{"formula": "monoclinic HfO₂", "case": "interstitial Ir atom, charge 0, spin 1/2, about C1 symmetry, nucleus: Hf with 7 O at 2.11 to 2.25 Å and 1 Ir at 2.51 Å, 2.51 Å from the atom with the most spin", "xc": "DD-PBE0 on HSE06 geometries", "remark": "hardly checked against measurements for such a metal; this charge is never the stable one; the isotropic part lacks core polarization", "Hf-177 isotropic HFCC [MHz]": -11.9, "¹⁷⁷Hf dipolar HFC A_dip (A∥ = A_iso + 2A_dip) [MHz]": -0.82}